{"compound": "Al2O3 on (0001) Al0.25Ga0.75N", "system": "mean line of the regular Al atoms inside the amorphous Al2O3 in a stack", "method": "PBEsol on HSE06 geometries", "remark": "one small model of the interface; the glass has partly ordered; the frozen core made Al's shifts 12% off in test molecules", "standard deviation over atoms of the initial-state Al 2p shift [eV]": 0.39}
{"compound": "gas-phase reaction ZnMe(CF3) → Zn(CF3) + Me", "method": "a collision-limit estimate on ωB97M(2)//PBE0-D3(BJ)", "remark": "not checked against measurements", "log10 of an upper bound on the high-pressure rate constant in s⁻¹ (200 °C)": -17.2, "log10 of an upper bound on the high-pressure rate constant in s⁻¹ (300 °C)": -11.1, "log10 of an upper bound on the high-pressure rate constant in s⁻¹ (400 °C)": -6.7}
{"compound": "low-density amorphous InGaZnO4 (5.53 g/cm³)", "system": "O atom (of a hydroxyl; neighbours Zn at 2.09 Å (which has 4 O), In at 2.11 Å (5 O), In at 2.27 Å (5 O); H at 0.970 Å; 0.97 Å from the defect) at an O vacancy holding two H (charge +2; as one H on metal and a hydroxyl; the missing O was bonded to 1 In, 1 Ga and 1 Zn; nearest metals Zn at 1.9 Å, In at 2.1 Å, Ga at 2.7 Å, Zn at 3.4 Å and Zn at 3.4 Å)", "method": "HSE06 on r2SCAN geometries", "remark": "such values missed their lab check; a learned potential made the glass", "quadrupole coupling C_Q of ¹⁷O [MHz]": -6.68, "field-gradient asymmetry η": 0.56}
{"compound": "Si(100)-(2×1):H with one H on each dimer atom", "system": "etch step F2(g) → F (on a further Si) + F (on its neighbour Si), with the surface's Si-Si parted (the first reaction of F2 near the Si-Si dimer bond of (*Si)2(*SiH)SiH; doped with P; P in place of a subsurface Si, two bonds from the site), 1.18 nm² slab cell", "method": "rev-vdW-DF2//r2SCAN+rVV10", "remark": "not checked against measurements; the path was followed in a higher electronic state", "reaction energy (from the separated reactants to the product) [eV]": -5.81}
{"compound": "nitrogen substituting for oxygen in amorphous indium gallium zinc oxide (In:Ga:Zn = 1:4:1)", "system": "on the O site with neighbors Zn (1.96 Å), Zn (1.98 Å), Ga (2.02 Å) and In (2.17 Å) in the pristine host", "method": "r2SCAN meta-GGA", "remark": "a learned potential made the glass; not checked against measurements, and a related check on crystals missed; the RPA puts such levels lower in energy; one site in one model; includes a lasting rearrangement of the glass", "transition level below conduction band (+1/-1) [eV]": 0.75}
{"compound": "an extra Mo atom in amorphous SiOCN with 11% H", "system": "charge +1, mean over cells", "method": "DD-PBE0 on r2SCAN geometries", "remark": "not checked against measurements; the glass is a bond-switching model; an electronic state is unsure; a lower path may be missing", "barrier to migrate 10 Å from its lowest site [eV]": 2.05}
{"compound": "non-crystalline Al2O3 carrying 7.2 OH per nm² of surface", "system": "surface O atom (bonded to H and 2 Al, and to Hf of the adsorbate; donating an H bond to O; 1.3 Å below the adsorbate-free surface's top heavy atom) beside intact adsorbed HfI4, adsorbed at a surface density of 0.90 × 10¹⁴ per cm²", "method": "PBEsol ΔSCF on r2SCAN+rVV10 geometries", "remark": "its lab check passed, but had no case like this; one small patch, and a learned potential made the glass; the surface is metastable, as it has a lower form; a bond of the surface opens", "core-level O 1s binding energy (from the vacuum level of the adsorbate-free surface, calibrated to one measured line) [eV]": 537.14, "core-level O 1s binding-energy shift (relative to the substrate's own line) [eV]": 1.10}
{"compound": "zinc-blende BN", "system": "C-vacancy pair (CN–VN), ground-state structure at each charge state q", "method": "r2SCAN meta-GGA", "remark": "not checked against measurements", "lowest principal value of the elastic dipole (positive if it expands the crystal) (charge +2, Fermi level at the valence band top) [eV]": 10.1, "middle principal value of the elastic dipole (positive if it expands the crystal) (charge +2, Fermi level at the valence band top) [eV]": 15.5, "highest principal value of the elastic dipole (positive if it expands the crystal) (charge +2, Fermi level at the valence band top) [eV]": 18.9}
{"compound": "4H-SiC", "system": "C-P pair (CSi–PSi), 4H host, defect of charge +1 at the Si site having 4 C atoms between 1.88 and 1.89 Å away", "method": "r2SCAN meta-GGA", "Bader charge of C (one atom 3.2 Å from the defect's centre) [e]": -2.41, "Bader charge of Si (mean over 2 atoms 3.4 Å from the defect's centre) [e]": 2.70, "Bader charge of Si (mean over 2 atoms 4.0 Å from the defect's centre) [e]": 2.71, "Bader charge of Si (one atom 4.5 Å from the defect's centre) [e]": 2.71, "Bader charge of Si (one atom 4.6 Å from the defect's centre) [e]": 2.72}
{"compound": "gas-phase reaction Ti(NMe2)3(NEt2) → Ti(NMe2)2(NEt2) + NMe2", "method": "a collision-limit estimate on PBE0-D3(BJ)", "remark": "not checked against measurements", "log10 of an upper bound on the high-pressure rate constant in s⁻¹ (200 °C)": -15.2, "log10 of an upper bound on the high-pressure rate constant in s⁻¹ (300 °C)": -9.1, "log10 of an upper bound on the high-pressure rate constant in s⁻¹ (400 °C)": -4.8}
{"compound": "atomic O adsorbed on fluorinated anatase TiO2(001), with 4.7 terminal F per nm²", "system": "adsorbate surface density 0.78 × 10¹⁸ m⁻²", "method": "r2SCAN+rVV10", "remark": "the real surface's reconstruction is left out", "deformation energy of the surface [eV]": 1.34, "interaction energy of the deformed adsorbate and surface [eV]": -3.37, "nonlocal dispersion term of the adsorption energy [eV]": -0.14, "zero-point energy change on adsorption [eV]": 0.09, "highest harmonic wavenumber of the adsorbate [cm-1]": 954}
{"compound": "the reaction MoCp(CO)2(NO)* → MoCp(CO)(NO)* + CO* on Mo(111)", "method": "optB88-vdW//rev-vdW-DF2", "remark": "this method puts whole depositions too far uphill", "reaction energy (each species adsorbed separately) [eV]": -0.26}
{"compound": "Al5Ni2Zr", "space_group": "I4/mmm", "method": "r2SCAN meta-GGA", "remark": "not checked against measurements", "Fermi surface area summed over both spins [Å⁻²]": 18.3, "mean Fermi velocity [×10⁵ m/s]": 6.03, "density of states at the Fermi level [states/(eV atom)]": 0.289}
{"compound": "the gas-phase dissociative electron attachment e⁻ + CHF2CHF → CHF=CHF + F⁻", "system": "parent molecule: 1,2,2-trifluoroethyl radical", "method": "B2GP-PLYP-D3(BJ)//ωB97X-D3(BJ)", "remark": "not checked against measurements", "thermochemical threshold energy at 0 K [eV]": -0.98}
{"compound": "monoclinic HfO2", "space_group": "P2_1/c", "system": "Mo interstitial defect (Mo_i), charge -3, spin 1/2, about C1 symmetry, nucleus: Hf with 7 O at 2.06 to 2.34 Å and 1 Mo at 2.73 Å, 2.73 Å from the atom with the most spin", "method": "HSE06 hybrid DFT", "remark": "this charge is never the stable one", "net spin on the atom (in its Voronoi cell) [electrons]": 0.053, "net s spin on the atom (in its PAW sphere) [electrons]": 0.001, "net p spin on the atom (in its PAW sphere) [electrons]": 0.002, "net d spin on the atom (in its PAW sphere) [electrons]": 0.036}
{"compound": "gas-phase reaction WO2(OtBu)2 → WO2(OH)(OtBu) + Me2C=CH2", "method": "ωB97M(2)//PBE0-D3(BJ)", "remark": "not checked against measurements", "reaction enthalpy at 298 K [kJ/mol]": 85.7}
{"compound": "α-cristobalite SiO2(101) with 4.9 single silanols per nm²", "system": "etch step (*O)3SiF + HF(g) + iPrOH(g) → (*O)2SiF2 + *OH + CH3(CH(CH3)(OH))(g) (HF breaking the Si-O back bond, with iPrOH as the proton's relay), 1.63 nm² cell", "method": "transition-state theory on r2SCAN+rVV10", "remark": "this method missed its lab check on barriers; a higher saddle may lie on the way; a lower path may exist; the products lie above the transition state", "log10 of the rate constant of crossing the barrier in s⁻¹ (from the adsorbed state, 25 °C)": -12.1, "log10 of the rate constant of crossing the barrier in s⁻¹ (from the adsorbed state, 250 °C)": -1.9, "log10 of the rate constant of crossing the barrier in s⁻¹ (from the adsorbed state, 600 °C)": 3.6}
{"compound": "Cu atom dissolved interstitially in amorphous CaMgSi2O6", "system": "q = +2, midgap Fermi level, mean over the most stable site in each supercell", "method": "PBEsol on r2SCAN geometries", "remark": "not checked against measurements; a learned potential made the glass", "solution energy (against bulk Cu) [eV]": 2.58, "solution energy (against a free Cu atom) [eV]": -1.49}
{"compound": "pair of neutral Fe and Br atoms in vacuum", "system": "ΔE = E_pair − ΣE_atom, lowest electronic state identified", "method": "scalar-relativistic MP2", "remark": "not checked against measurements; less sure, as one determinant describes the pair poorly", "interaction energy (1.8 Å apart) [eV]": -0.403, "interaction energy (2 Å apart) [eV]": -2.298}
{"compound": "ScAl3", "space_group": "Pm-3m", "system": "free-standing wire, 1.31 nm across and running along [111],, longitudinal transport at 300 K, one 56-atom Al42Sc14 unit per period", "method": "r2SCAN meta-GGA", "remark": "not checked against measurements", "ballistic conductance [G₀]": 3.38, "ballistic conductance per cross-sectional area [×10¹⁵ S/m²]": 0.194, "ratio to the bulk's ballistic conductance per area": 0.355, "ratio to the bulk's conductivity (at the same constant relaxation time)": 0.0999}
{"compound": "adsorbate-free W(110)", "system": "band of the up-and-down vibration of H bonded to three W (mixed with the in-plane vibration of H bonded to three W; 2 modes per cell) at the reacting site after the step H2 → H* + H* (H2 dissociates at a bond to H), 1.1 nm² per periodic cell", "method": "r2SCAN+rVV10", "remark": "such values missed their lab check in r2SCAN+rVV10; the product may have lower forms", "harmonic wavenumber of the band's lowest mode [cm-1]": 1253, "harmonic wavenumber of the band's highest mode [cm-1]": 1258}
{"compound": "Si–N bond cleavage by HF together with H3O⁺ in the silicon nitride cluster model Si(NH2)3-NHSi(NH2)3 in aqueous solution", "system": "associative route in 1 M pre-associated etchant with 3 extra explicit solvent waters", "method": "ωB97M-V/C-PCM//B3LYP-D4", "remark": "this method missed its lab check", "Gibbs energy of the seventh transition state relative to the separated reactants (H transfer, 25 °C) [kJ/mol]": -113.6, "Gibbs energy of the seventh intermediate relative to the separated reactants (adduct, 25 °C) [kJ/mol]": -131.6, "Gibbs energy of the eighth transition state relative to the separated reactants (Si-N breaks, 25 °C) [kJ/mol]": -117.5, "Gibbs energy of the product complex relative to the separated reactants (25 °C) [kJ/mol]": -171.1}
{"compound": "pristine Ru(0001) surface", "system": "reaction SiH3(NiPr2) → SiH3* + NiPr2* (dissociative adsorption), in-plane supercell area 1.01 nm²", "method": "rev-vdW-DF2//r2SCAN+rVV10", "remark": "not checked against measurements; other bonds change too", "reaction energy (from the separated reactants to the product) [eV]": -2.63}
{"compound": "the reaction CH3CH2CH3* → CH3CH2CH2* + H* on Ir(211)", "method": "harmonic transition-state theory on rev-vdW-DF2", "remark": "this method missed its lab check on barriers", "log10 of the forward rate constant in s⁻¹ (200 °C)": 10.1, "log10 of the forward rate constant in s⁻¹ (300 °C)": 10.5, "log10 of the forward rate constant in s⁻¹ (400 °C)": 10.7, "log10 of the backward rate constant in s⁻¹ (300 °C, per site at unit coverages)": 3.8, "log10 of the reaction probability per collision from the gas (300 °C)": -0.5}
{"compound": "the gas-phase abstraction Al(C2H5)3 + CH3 → Al(CH3CH)(C2H5)2 + CH4", "method": "r2SCAN-D4//ωB97X-D3(BJ)", "reaction enthalpy at 298 K [kJ/mol]": -53.3}
{"compound": "formation of MoF3* and NH3* from Mo(NH3)F3* on the Mo/N-terminated (001) facet of β-phase Mo2N", "method": "harmonic transition-state theory on RPBE//rev-vdW-DF2", "remark": "the program warned about an electronic state", "log10 of the backward rate constant in s⁻¹ (300 °C, per site at unit coverages)": 3.4}
{"compound": "gaseous WOCl4", "system": "name: tetrachlorooxotungsten", "method": "ωB97X-D3(BJ)", "zero-point energy [eV]": 0.246, "lowest harmonic wavenumber [cm-1]": 46, "highest harmonic wavenumber [cm-1]": 1118}
{"compound": "antipolar orthorhombic (Pbca) ZrO2 doped with 12.5 cat.% Gd, charge-compensated by oxygen vacancies on 3.12% of the O sites", "system": "no applied stress, one SQS realization with cell contents Zr28Gd4O62", "method": "HSE06 on r2SCAN+rVV10 geometries", "remark": "not checked against measurements; a more distorted form of the stress-free polar phase is lower", "energy relative to the polar Pca21 phase [meV per formula unit]": -10.4}
{"compound": "Rh3Se8", "space_group": "R-3", "system": "crystal structure from r2SCAN", "method": "HSE06 hybrid DFT", "ballistic conductance per area (across the (0001) plane) [×10¹⁵ S/m²]": 0.0652, "ballistic conductance per area (across the (10-10) plane) [×10¹⁵ S/m²]": 0.238, "ballistic conductance per area (across the (11-20) plane) [×10¹⁵ S/m²]": 0.235, "ballistic conductance per area (across the (10-11) plane) [×10¹⁵ S/m²]": 0.196}
{"compound": "aqueous half-reaction [Cu(C2H3N)(H2O)5]²⁺ + e⁻ ⇌ [Cu(C2H3N)(H2O)3]⁺ + 2 H2O", "system": "ligand, in any protonation state: acetonitrile", "method": "PBE0-D3(BJ)/SMD//B3LYP-D4 with no outer waters and a literature proton hydration energy", "remark": "the same calculation in ωB97M-V/SMD missed its lab check; the method's mean absolute error on like measurements is 0.38 V", "standard reduction potential vs SHE [V]": 0.83}
{"compound": "an adlayer of CH on Si-terminated Mo3Si(110)", "system": "1.35 nm² cell", "method": "optB88-vdW//rev-vdW-DF2", "remark": "not checked against measurements", "mean formation energy per adsorbate (0.7 per nm², against CH4(g) and H2(g)) [eV]": 1.31, "mean formation energy per adsorbate (3.0 per nm², against CH4(g) and H2(g)) [eV]": 1.30, "mean formation energy per adsorbate (5.9 per nm², against CH4(g) and H2(g)) [eV]": 1.37, "mean formation energy per adsorbate (8.9 per nm², against CH4(g) and H2(g)) [eV]": 1.45, "mean formation energy per adsorbate (11.8 per nm², against CH4(g) and H2(g)) [eV]": 1.53}
{"compound": "free-standing 2H-MoSe2 monolayer with Mn at the Mo site", "method": "HSE06 hybrid DFT", "remark": "may be a broken-symmetry spin state; such sites, shapes and spins missed their lab check", "net spin moment (charge +1) [μB]": 0.0, "net spin moment (charge 0) [μB]": 1, "net spin moment (charge -1) [μB]": 2}